Simulation summary

When K3LaTe2O9 (P63/mmc) is calculated with DFT (r2SCAN), the effective mass of electrons in the (001) plane is 0.70 m_0 and the electron effective mass along the c axis is 0.56 m_0. When Sr2CoScO6 (strontium cobalt scandium oxide) (C2/m) is calculated with r2SCAN+U, the theoretical density is 5.23 g cm⁻³.